PET-OMAD-S+D3(BJ) (machine-learned potential) gives a freestanding sheet of In₂TeSe an enthalpy of mixing from the two-dimensional end members InSe and InTe of the same structure type of 1.006 meV atom⁻¹.